First-principles data

PBE+D3(BJ) run on BiSbTe3 (R3m, No. 160), nanosheet, 2-layer finished: average nearest-neighbor distance ⟨dNN⟩ = 3.051 angstrom, height difference Δz between the highest and lowest atoms = 17.55 angstrom, mean interlayer spacing ⟨d⟩ = 10.08 angstrom
WC run on Fe2Si (diiron silicide) (I4/mmm, No. 139), (001) facet, film 17.6 angstroms in thickness (remark: doubtful: it includes the strain energy of another functional's geometry) finished: surface energy per unit area = 3.04 J m⁻²
PBEsol run on Ni3Al5 (C2/m, No. 12), Vac_Ni^0 (site 1 of 2), 32-atom host supercell finished: average outward breathing displacement of the defect's nearest neighbours = 0.008 angstrom, maximum atomic displacement in the host lattice = 0.109 angstrom
r2SCAN+D3(BJ) run on Sc2S2Se (I-4m2, No. 119) finished: theoretical energy band gap = 0.69 eV